First-principles data

| Crystal | Space group | System | Method | Remark | ΔEB(Y 3d) relative to the perfect crystal (initial state, mean of 3 atoms 2.2 Å from the defect centre) [eV] | Initial-state shift in Y 3d core-electron binding energy (ΔCEBE) from its perfect-crystal value, for a single atom 2.3 Å from the defect center [eV] |
|---|---|---|---|---|---|---|
| cubic Y2O3 | Ia-3 | N on O's site, charge -1 | DFT (r2SCAN) | such values missed their lab check, which had only other elements | -0.68 | -0.59 |